First-principles data

NiCu5 [P-3m1] | LDA | density of states within about 0.2 eV of the Fermi energy: 0.451 states/eV per atom | spin polarization ratio near the Fermi energy: -5.81 % | maximum atom-resolved spin moment: 0.134 Bohr magnetons
Y3Te2Se [No. 139] | HSE06 | density of states within about 0.2 eV of the Fermi energy: 0.428 states/eV per atom